First-principles data

Cs2S3(010)/ScNbO4(110) junction / r2SCAN+rVV10 with HSE06 band edges / valence band lineup (Cs2S3 measured from ScNbO4) 3.22 eV / conduction band lineup (Cs2S3 measured from ScNbO4) 0.50 eV
Sb(0001)/IrO2(110) interface / r2SCAN+rVV10 (remark: this method failed its lab check) / interfacial cleavage energy 1.41 J/m² / work of adhesion Wad (at most 2γ_metal) 0.60 J/m² / Young contact angle θY 0 deg
crystalline Zr3TaN4 on amorphous HfO2 with 7 O/nm² between them / r²SCAN (remark: a learned potential made the glass) / metal work function after separation from the dielectric 5.229 eV
RuAl(110)/BaO(001) interface / r2SCAN+rVV10 / interface spacing 2.43 angstrom